We ran DFT (r2SCAN) on rhombohedral PbHg2ZnTe4 (space group R3m, no. 160) and found that its atomic volume is 36.3 Å3/atom. When Li6WO6 (space group R-3) is calculated with PET-MAD-S 1.6 (machine-learned potential), the atomic volume is 9.4 Å3/atom.